According to LAK on r2SCAN geometries, an O atom (bonded to 2 In and 2 Ga; 3.80 Å from the defect) at an O vacancy holding two H (charge +2; as one H on metal and a hydroxyl; the missing O was bonded to 1 In and 3 Zn; nearest metals In at 2.0 Å, Zn at 2.1 Å, Zn at 2.3 Å, Zn at 2.8 Å and Zn at 3.1 Å) in In-Ga-Zn oxide (amorphous, 3:1:1 metal atomic ratio) (remark: such values missed their lab check; a learned potential made the glass) has a quadrupole coupling C_Q of ¹⁷O of 3.59 MHz.
At the ωB97M-V//ωB97X-D3(BJ) level, the gas-phase dissociative electron attachment e⁻ + SnMeBr3 → SnBr3 + CH3⁻ (remark: not checked against measurements) shows a thermochemical threshold energy at 0 K of 2.74 eV.
At the r2SCAN-D4/SMD//B3LYP-D4 level, the aqueous cleavage of the Si-N bond of Si(OH)3-N(SiH3)2 (a cluster model of silicon nitride) by HO2⁻ (keeping its O-O bond) (3 extra explicit H2O, [etchant] = 1 M, associative pathway) (remark: this method missed its lab check) shows a Gibbs energy of the reactant complex relative to the separated reactants (25 °C) of -22.7 kJ/mol, a Gibbs energy of the first transition state relative to the separated reactants (Si-O forms, 25 °C) of 21.3 kJ/mol, a Gibbs energy of the first intermediate relative to the separated reactants (adduct, 25 °C) of 9.1 kJ/mol, a Gibbs energy of the second intermediate relative to the separated reactants (adduct, 25 °C) of 45.4 kJ/mol and a Gibbs energy of the product complex relative to the separated reactants (25 °C) of -32.0 kJ/mol.
According to transition-state theory on r2SCAN+rVV10, the reaction Hf(NEtMe)4 → C12H31HfN4* + H* (by C-H scission; Hf(NEtMe)4 = tetrakis(ethylmethylamido)hafnium) at a full inhibitor layer of butanethiol (bound by BuSH → C4H9* + S* + ½ H2; 2.7 per nm²) on clean (110) facet of W (1.48 nm² supercell, gas pressure 10 Pa) (remark: not checked against measurements; a product has no bond to the surface, and might desorb; the inhibitors move aside, over an unknown barrier; with estimated vibrations) has a log10 of the reverse rate constant in s⁻¹ (250 °C) of 9.6.
At the optB86b-vdW level, a bilayer of PtSSe (S-Pt-Se from the bottom) on H-MoTe2 in AbA CbA stacking (sites lettered from the bottom, anions in capitals, strained to a common lattice) (remark: not checked against measurements; sensitive to the choice of valence shells) shows an energy relative to AbA BaC stacking of 0.33 meV per unit cell and an interlayer spacing between the facing atomic planes of 2.987 Å.
At the a mean-field microkinetic model on RPBE//rev-vdW-DF2 (worse than guessing on published processes) level, thermal ALD of CoSi2 on Si-terminated CoSi2(111) from Co(CH2CHCH2)(CO)3, then SiH4 (doses: 10 Pa for 2 s then 100 Pa for 10 s, with 5 s purges) (remark: this model missed its lab check; growth from the precursor alone may be false; the model has no sink for the precursor's carbon, so any that stays limits growth; no growth of CoSi2; that may be false, as this functional puts deposition too far uphill; not yet steady) shows a net Co growth per cycle (100 °C) of 0.00 atoms/nm² and a net Si growth per cycle (100 °C) of 0.00 atoms/nm².
According to HSE06-D3//r2SCAN+rVV10, CH4 on F- and NH-terminated β-Si3N4(0001) (6.0 and 6.0 per nm², respectively) (associative (non-dissociative) adsorption at 0.67 nm⁻²) (remark: not checked against measurements) has an adsorption energy (negative if bound) of -0.18 eV.
At the LDA level, rutile TiO2 with 2 Pb for Ti and 2 O vacancies in 8 formula units (lowest arrangement found, stress-free, space group Cm, the ideal rutile cell's axes a ≤ b) (remark: the same calculation in PBEsol on the r2SCAN+rVV10 structure missed its lab check; the rutile cell is probably only metastable; the rutile cell is partly reconstructed) shows an optical permittivity along a of 7.15, an optical permittivity along b of 7.15 and an optical permittivity along c of 7.11.